Computed values

Formula & Space group & Case & Functional & Bulk modulus [GPa] \\
\hline
Al$_3$As$_2$P & I$\bar{4}$m2 & - & GFN1-xTB (tight binding) & 68 \\
Ag$_2$Mn$_3$ & I4/mmm & - & r2SCAN & 83 \\
RbSScSe & R3m & - & r2SCAN & 48 \\
Ag$_2$Al$_4$CoPt & P4mm & - & r2SCAN & 134 \\
Cu$_2$NiTa & Pmmn & - & SevenNet-l3i5 (machine-learned potential) & 172 \\
MoPt$_7$ & I4/mmm & - & EAM (force field) & 254 \\
ordered LiTaSe$_{0.5}$Te$_{1.5}$ & P3m1 & - & PBEsol & 60 \\
ordered TiCuGe$_{0.5}$Si$_{0.5}$Sb & P$\bar{4}$m2 & at the lattice parameters of Zr$_2$Cu$_2$GeSiSb$_2$ & r2SCAN & 68 \\
FeGaMn$_6$N$_2$ & Fm$\bar{3}$m & - & MACE-MPA-0 (machine-learned potential) & 127 \\
NbPt$_2$ & Fd$\bar{3}$m & - & HSE12 & 274 \\
Ca2V2Ni11Pd & I4/mmm & - & SevenNet-0 (machine-learned potential) & 132 \\
Hf2FeIr & P4/mmm & - & PBEsol & 202 \\